When monoclinic BaGe<sub>3</sub>TeSe<sub>3</sub> in Cm is calculated with evGW0@r²SCAN, the calculated band-gap energy is 0.77 eV.